First-principles data

CaFeF4 (I4/mcm) by r2SCAN+U -> theoretical density 3.75 g/cc, decomposition energy ΔEd (compound minus competing phases) 46 meV/atom
IrGa3 (Pnma) by r²SCAN -> theoretical density 10.30 g/cc, cohesive energy per atom 4.31 eV atom⁻¹, DOS at EF 0.29 per eV per atom
Gd2Ni2Al (Immm) by r²SCAN -> theoretical density 8.05 g/cc, decomposition energy ΔEd (compound minus competing phases) -12 meV/atom, cohesive energy per atom 4.65 eV atom⁻¹, DOS at EF 0.71 per eV per atom
Ni2FeTaO6 (R3) by r2SCAN+U -> theoretical density 7.14 g/cc, decomposition energy ΔEd (compound minus competing phases) 31 meV/atom
BaHfSe3 (P6_3/mmc) by HSE06+D3 -> theoretical density 6.81 g/cc
YSc2Ge (I-4) by r²SCAN -> theoretical density 4.34 g/cc, decomposition energy ΔEd (compound minus competing phases) 101 meV/atom, cohesive energy per atom 4.55 eV atom⁻¹, DOS at EF 0.70 per eV per atom
K5Cu4Sn4Sb6 (R-3m), no spin by r²SCAN -> theoretical density 4.72 g/cc, cohesive energy per atom 2.86 eV atom⁻¹, DOS at EF 0.109 per eV per atom
Mo2Re2C3 (P6_3/mmc) by PBE -> theoretical density 13.01 g/cc, decomposition energy ΔEd (compound minus competing phases) -17 meV/atom, cohesive energy per atom 7.50 eV atom⁻¹, DOS at EF 0.31 per eV per atom